Ag7Co9 (space group #156) | SCAN+rVV10 (remark: doubtful: it includes the strain energy of another functional's geometry) | formation enthalpy: 0.26 eV per atom